Calculated properties

the aqueous Ge(OH)<sub>3</sub>-OGe(OH)<sub>3</sub> + OH⁻ reaction (Ge–O cleavage, GeO<sub>2</sub> cluster model) (3 further explicit waters, etchant at 1 mol/L, associative path) was studied in LC-ωPBE-D3(BJ)/SMD//B3LYP-D4 (remark: this method missed its lab check; the change with temperature is unreliable), where its log10 of the Eyring rate per bond in s⁻¹ (80 °C, 1 mol/L of etchant) equals 6.4. the aqueous Al(OH)F(H<sub>2</sub>O)-OAl(OH)<sub>2</sub>(H<sub>2</sub>O) + OH⁻ reaction (Al–O cleavage, Al<sub>2</sub>O<sub>3</sub> cluster model) (3 further explicit waters, etchant at 1 mol/L, hydrolysis) was studied in LC-ωPBE-D3(BJ)/SMD//B3LYP-D4 (remark: this method missed its lab check; the change with temperature is unreliable; the metal has fewer neighbors than in many solids, so may react far more easily than its film; the metal may hold too few waters; ωB97M-V's barriers on metals are below measured ones; forms with a further bridge, which can be much lower, were left out), where its log10 of the Eyring rate per bond in s⁻¹ (80 °C, 1 mol/L of etchant) equals 8.1. Within PBE0-D3(BJ)/SMD//B3LYP-D4, aqueous-phase acidic Si–Br hydrolysis with H<sub>3</sub>O⁺ in a Si(SiH<sub>3</sub>)<sub>3</sub>–Br cluster representing silicon after halogen etching (3 further explicit waters, etchant at 1 mol/L, associative path) (remark: this method missed its lab check; the change with temperature is unreliable; rough, as its top isn't a saddle; probably too high, as the hydronium must stay beside the bond) is found to have a log10 of the Eyring rate per bond in s⁻¹ (80 °C, 1 mol/L of etchant) of -2.1 and a log10 of the Eyring rate per bond in s⁻¹ (160 °C, 1 mol/L of etchant) of -1.2. the aqueous cleavage of the Si-O bond of Si(OH)F2-OSiH3 (a cluster model of SiO2) by H2O2 (keeping its O-O bond) (3 further explicit waters, etchant at 1 mol/L, associative path) was studied in DLPNO-CCSD(T)/CBS//B3LYP-D4 plus ωB97M-V/SMD solvation (remark: this method missed its lab check; the change with temperature is unreliable), where its log10 of the Eyring rate per bond in s⁻¹ (80 °C, 1 mol/L of etchant) equals -0.7. the aqueous cleavage of the Si-O bond of SiF3-OSi(CH3)3 (a cluster model of a silylated oxide or low-k film) by H3PO4 (3 further explicit waters, etchant at 1 mol/L, associative path) was studied in r2SCAN-D4/SMD//B3LYP-D4 (remark: this method missed its lab check; the change with temperature is unreliable), where its log10 of the Eyring rate per bond in s⁻¹ (80 °C, 1 mol/L of etchant) equals 3.6 and its log10 of the Eyring rate per bond in s⁻¹ (160 °C, 1 mol/L of etchant) equals 3.2. Within ωB97M-V/C-PCM//B3LYP-D4, the aqueous cleavage of the Si-N bond of Si(NH2)2F-NHSiH3 (a cluster model of silicon nitride) by HO2⁻ (keeping its O-O bond) (3 further explicit waters, etchant at 1 mol/L, associative path) (remark: this method missed its lab check; the change with temperature is unreliable; probably overstates the barrier, as another protonated group would leave first; ωB97M-V's Si-N barriers are far below those from measured etch rates) is found to have a log10 of the Eyring rate per bond in s⁻¹ (80 °C, 1 mol/L of etchant) of 5.3. the aqueous cleavage of the Si-Br bond of SiH3-Br by water (3 further explicit waters, in pure water, associative path) was studied in LC-ωPBE-D3(BJ)/SMD//B3LYP-D4 (remark: this method missed its lab check; the change with temperature is unreliable; rough, as its top isn't a saddle), where its log10 of the Eyring rate per bond in s⁻¹ (80 °C, in pure water) equals 9.0 and its log10 of the Eyring rate per bond in s⁻¹ (160 °C, in pure water) equals 8.8. Within LC-ωPBE-D3(BJ)/SMD//B3LYP-D4, Ga–P bond oxidation in Ga(OH)<sub>2</sub>(H<sub>2</sub>O)-PH<sub>2</sub> (GaP model cluster) by aqueous HO<sub>2</sub>⁻ (3 further explicit waters, etchant at 1 mol/L, multistep oxidation) (remark: this method missed its lab check; the change with temperature is unreliable; B3LYP-D4 and ωB97M-V disagree, so the saddle may be misplaced; the metal has fewer neighbors than in many solids, so may react far more easily than its film; the metal may hold too few waters; ωB97M-V's barriers on metals are below measured ones) is found to have a log10 of the Eyring rate per bond in s⁻¹ (80 °C, 1 mol/L of etchant) of -5.3. the reaction of H<sub>3</sub>O⁺(aq) with the SiO<sub>2</sub> model cluster Si(OH)<sub>3</sub>-OSiH<sub>3</sub> that hydrolyzes the Si–O bond (3 further explicit waters, etchant at 1 mol/L, associative path) was studied in DLPNO-CCSD(T)/CBS//B3LYP-D4 plus ωB97M-V/SMD solvation (remark: this method missed its lab check; the change with temperature is unreliable; probably too high, as the hydronium must stay beside the bond), where its log10 of the Eyring rate per bond in s⁻¹ (80 °C, 1 mol/L of etchant) equals -2.4 and its log10 of the Eyring rate per bond in s⁻¹ (160 °C, 1 mol/L of etchant) equals -1.5. Si-Si bond cleavage by aqueous HF in the Si(GeH<sub>3</sub>)<sub>2</sub>(OH)-SiH<sub>3</sub> cluster model of SiGe (3 further explicit waters, etchant at 1 mol/L, associative path) was studied in ωB97M-V/C-PCM//B3LYP-D4 (remark: this method missed its lab check; the change with temperature is unreliable), where its log10 of the Eyring rate per bond in s⁻¹ (80 °C, 1 mol/L of etchant) equals -4.7. the Si–N bond-breaking reaction between HCl and Si(NHSiH<sub>3</sub>)<sub>2</sub>(OH)-NHSiH<sub>3</sub> (silicon nitride in the cluster approximation) under aqueous conditions (3 further explicit waters, etchant at 1 mol/L, its parts already together, associative path) was studied in PBE0-D3(BJ)/SMD//B3LYP-D4 (remark: this method missed its lab check; the change with temperature is unreliable; ωB97M-V's Si-N barriers are far below those from measured etch rates), where its log10 of the Eyring rate per bond in s⁻¹ (80 °C, 1 mol/L of preassociated etchant) equals 3.7. the wet-etch step in which aqueous HF cleaves the Si-H bond of SiGe (modeled as the cluster SiH<sub>2</sub>(GeH<sub>3</sub>)-H) (3 further explicit waters, etchant at 1 mol/L, associative path) was studied in r2SCAN-D4/SMD//B3LYP-D4 (remark: this method missed its lab check; the change with temperature is unreliable), where its log10 of the Eyring rate per bond in s⁻¹ (80 °C, 1 mol/L of etchant) equals 1.3. Within ωB97M-V/C-PCM//B3LYP-D4, HF<sub>2</sub>⁻-mediated Si–N bond breaking in the Si(NH<sub>2</sub>)(OH)<sub>2</sub>-NH<sub>2</sub> cluster model of silicon nitride in water (3 further explicit waters, etchant at 1 mol/L, associative path) (remark: this method missed its lab check; the change with temperature is unreliable; ωB97M-V's Si-N barriers are far below those from measured etch rates) is found to have a log10 of the Eyring rate per bond in s⁻¹ (80 °C, 1 mol/L of etchant) of 3.5. the aqueous cleavage of the Si-H bond of SiH(GeH3)F-H (a cluster model of SiGe) by F⁻ (3 further explicit waters, etchant at 1 mol/L, associative path) was studied in DLPNO-CCSD(T)/CBS//B3LYP-D4 plus ωB97M-V/SMD solvation (remark: this method missed its lab check; the change with temperature is unreliable), where its log10 of the Eyring rate per bond in s⁻¹ (80 °C, 1 mol/L of etchant) equals -3.9. the breaking of the silicon-silicon bond in SiH<sub>2</sub>(OH)-SiH<sub>2</sub>SiH<sub>3</sub> (a molecular model of silicon) by the HF<sub>2</sub>⁻ ion in water (3 further explicit waters, etchant at 1 mol/L, associative path) was studied in PBE0-D3(BJ)/SMD//B3LYP-D4 (remark: this method missed its lab check; the change with temperature is unreliable), where its log10 of the Eyring rate per bond in s⁻¹ (80 °C, 1 mol/L of etchant) equals 2.8. Within PBE0-D3(BJ)/SMD//B3LYP-D4, the aqueous oxidation of the Si-Si bond of SiH2(OH)-Si(GeH3)3 (a cluster model of SiGe) by peracetic acid (3 further explicit waters, etchant at 1 mol/L, multistep oxidation) (remark: this method missed its lab check; the change with temperature is unreliable) is found to have a log10 of the Eyring rate per bond in s⁻¹ (80 °C, 1 mol/L of etchant) of 0.6.